Computed values

An O interstitial defect in ordered In0.5Al0.5P (P-4m2) was studied in DD-RSH-CAM (remark: a lower state may be missing; this method missed its lab check), where its highest stable charge state equals 0.00 e and its lowest charge state that is stable equals -2 e. the gas-phase dissociative ionization e⁻ + Ti(NHtBu)(OMe)3 → Ti(OMe)3⁺ + NHtBu + 2 e⁻ was studied in ωB97M-V//ωB97X-D3(BJ) (remark: not checked against measurements), where its minimum energy thermochemically required for the reaction at 0 K equals 9.92 eV. An O atom (in C4H13N2O3Si; bonded to H and O; accepting an H bond from O, donating an H bond to O) of the adsorbed product of the step O-SiH(NMe2)2* + O3 → O-SiH(NMe2)(NMeCH2-OOOH)* (earlier: SiH(NMe2)3 binds at O-H and loses NMe2 as HNMe2) on α-cristobalite SiO2(101) with 4.9 Q³ silanols/nm² (θ = 0.61 nm⁻²) was studied in r²SCAN ΔSCF on r²SCAN+rVV10 geometries (remark: its lab check passed, but had no case like this; the product may have lower forms), where its initial-state term of ΔEB(O 1s) relative to the substrate line equals 1.78 eV. Within RPBE//r²SCAN+rVV10, the reaction AsH3(g) + CH3* → AsH2* + CH4(g) (exchange with a surface group; the molecule's H atom bonds to the surface group's C atom, and the rest of the molecule stays on the surface) at a surface In atom on otherwise clean A-face InP(111) in the 2×2 reconstruction (H adsorbed on a neighbouring P atom, 1.80 nm² slab cell) (remark: not checked against measurements) is found to have an adsorption energy of the reactant before it reacts (negative values mean binding) of 0.00 eV, a ΔE_rxn from the separated reactants to the separated products of -1.09 eV, an energy of reaction from isolated reactants to adsorbed products, before any product desorbs of -0.99 eV and a ΔE_des of the gaseous product of -0.10 eV. An O atom (bonded to 2 Ga and 2 Zn; to 2 Ga and 1 Zn without the defect; 3.88 Å from the defect) at interstitial H (charge -1; as a hydroxyl; nearest metals Zn at 2.4 Å, Zn at 2.4 Å, Zn at 2.4 Å, Ga at 2.6 Å and In at 2.7 Å) in amorphous In-Ga-Zn oxide (In:Ga:Zn = 1:3:2) was studied in HSE06 on r²SCAN geometries (remark: such values missed their lab check; a learned potential made the glass; metals trap two of the electrons, and in HSE06 such forms are almost never as stable as charge +1; includes a lasting rearrangement of the glass), where its C_Q(¹⁷O) equals -2.72 MHz. Ti migration by the vacancy mechanism in HfB2 (P6/mmm) (on Hf's site, paired with a vacancy of Hf) was studied in HSE06 on r²SCAN geometries (remark: not checked against measurements; a hybrid on so coarse a k-mesh is unreliable in a metal; activation energies built on it missed their lab check), where its Em in the (001) plane equals 6.53 eV. Within LAK with a full core hole on r²SCAN geometries, an O atom (neighbours Zn at 2.04 Å (which has 4 O), In at 2.11 Å (5 O), In at 2.20 Å (6 O), In at 2.57 Å (6 O)) in amorphous In-Zn mixed oxide with a molar In-to-Zn ratio of 2:1 (pristine, quenched model 2, 1 eV broadening, energies calibrated against the measured ZnO peak) (remark: such values missed their lab check; a learned potential made the glass) is found to have a photon energy at which the O K-edge absorption cross section first reaches 0.25 Mb of 531.22 eV, a normalized first moment of the O K-edge XAS spectrum over 528–548 eV of 537.92 eV, a photon energy of the 1st of 2 absorption maxima at the oxygen K edge of 533.0 eV and an O K-edge photoabsorption peak location (no. 2 of 2) of 536.8 eV. The band of the Hf-O stretch of OH bonded to Ga and Hf (one mode per cell) at the reacting site after the step O-H* + HfCl4 → O-HfCl3* + HCl on OH-terminated amorphous InGaZnO4 (6.9 OH nm⁻²) (supercell cross-section 1.2 nm²) was studied in DFT (PBEsol) (remark: not checked against measurements; one small patch, and a learned potential made the glass; the product may have lower forms; rough, from few k-points), where its in-plane infrared intensity Ix + Iy per cell equals 38 km/mol. One N2 molecule in Si40O70 model of amorphous SiOₓ with x = 1.75 (at one cell's bottleneck, in a ring of 7 Si and 6 O atoms, centred 2.13 Å from the nearest atom of the undisturbed glass, closest contact N to O 2.56 Å) was studied in r²SCAN+rVV10 (remark: the glass is a bond-switching model), where its jump distance equals 6.2 Å, its largest shift in position of a glass atom from before to after the hop equals 0.1 Å, its ETS − E(shallower site) for that single hop at coarser settings equals 1.37 eV and its diffusion barrier of that individual hop from its more stable site, with coarser settings equals 1.52 eV. Within LAK on r²SCAN geometries, an H atom (neighbours Zn at 1.64 Å (which has 2 O), Zn at 1.82 Å (3 O); nearest O at 2.62 and 2.69 Å) at an O vacancy holding one H (charge 0; as H on metal; the missing O was bonded to 4 Zn; nearest metals Zn at 1.5 Å, Zn at 1.6 Å, Zn at 1.8 Å, Zn at 2.4 Å and Zn at 3.5 Å) in amorphous Ga-Zn mixed oxide with a molar Ga-to-Zn ratio of 1:2 (remark: not checked against measurements; a learned potential made the glass; this form is never the stable one in HSE06) is found to have an A_iso(¹H) of 265 MHz, a smallest-magnitude principal value of the ¹H hyperfine tensor of 263 MHz, a principal value of A(¹H) with the second-largest magnitude of 265 MHz and a principal hyperfine parameter Aii of ¹H (largest in magnitude) of 268 MHz. Within HSE06 on r²SCAN geometries, an In atom (bonded to 6 O; 3.97 Å from the defect) at an O vacancy with one H 3.4 Å away (charge -1; as H on metal; the missing O was bonded to 2 In, 1 Ga and 1 Zn; the metals nearest to the vacant site are In at 1.5 Å, In at 1.8 Å, In at 2.6 Å, In at 2.8 Å and Ga at 3.4 Å) in amorphous multicomponent oxide with In, Ga and Zn cations in a mole ratio of 2:3:1 (remark: such values missed their lab check, which had only other elements; a learned potential made the glass; metals trap two of the electrons, and in HSE06 such forms are almost never as stable as charge +1) is found to have a ¹¹⁵In NMR quadrupolar coupling parameter C_Q of 246 MHz. Cr_i migration in hafnium nitride (Fm-3m) was studied in r2SCAN meta-GGA, where its Bader charge on Cr at the saddle point equals 0.56 e, its μ(Cr) at the transition state equals 1.62 μ_B, its V_rel (saddle point) equals 18.8 Å3, its minimum Cr-N distance at the transition state equals 1.91 Å and its minimum Cr-Hf distance at the transition state equals 2.23 Å. Within PBEsol on r²SCAN geometries, Mn_i migration in tantalum (P4_2/mnm) (remark: not checked against measurements) is found to have a highest saddle-point energy along the Mn diffusion path relative to bulk Mn of 2.94 eV. the reaction Hf(cyclo[CCHCHCHCH])Cl3* → HfCl3* + cyclo[CCHCHCHCH]* on Si-terminated HfSi(210) (axes b < c < a) was studied in rev-vdW-DF2 (remark: this method puts whole depositions too far uphill; an adsorbate's ring lies on the surface, and has nearly left its metal), where its reaction energy for separately adsorbed reactants and products equals -0.07 eV. the reaction Si3H8* → SiH3SiHSiH3* + H* on Si-terminated IrSi(011) (axes b < a < c) precovered with 8.9 Cl per nm² (cell cross-section 1.57 nm^2) was studied in r²SCAN+rVV10//rev-vdW-DF2 (remark: the same calculation in rev-vdW-DF2 missed its lab check on clean surfaces' barriers), where its reaction barrier measured from the adsorbed reactant equals 0.63 eV. Sc substituting for Mg neighboring Ga substituting for Mg in magnesium oxide (Fm-3m) (charge +1, spin 1/2, about C2v symmetry, nucleus: Sc with 6 O at 2.09 to 2.12 Å, part of the defect, 3.07 Å from the atom with the most spin) was studied in HSE06 hybrid DFT (remark: this charge is never the stable one), where its net spin within the atom's Voronoi cell equals 0.001 electrons, its integrated p spin density inside the atomic PAW sphere equals -0.001 electrons and its Nd↑ − Nd↓ in the atom's PAW sphere equals -0.004 electrons.